DFT results

clean W(110), surface W atom (bonded to 10 W, and to Ta of the adsorbate; 0.1 Å below the adsorbate-free surface's top heavy atom) beside intact adsorbed TaCl5, θ = 0.88 nm⁻² by PBEsol ΔSCF on r²SCAN+rVV10 geometries (remark: its lab check passed, but had no case like this; partly dissociated, with a bond stretched by over 18%; at best metastable, as a reacted form is lower) => W 4f7/2 binding energy (referenced to the Fermi level, calibrated to one measured line) 30.82 eV, W 4f7/2 binding energy shift relative to the substrate peak -0.58 eV